Simulation summary

crystal	space group	method	remark	energy of N2's fragments side by side in RPBE [eV]
Lu₆Y₆Ni₂CuGa₃Ge₆(001) surface	P2₁/m	RPBE	on (001), next to Cu, Lu and Y	-1.73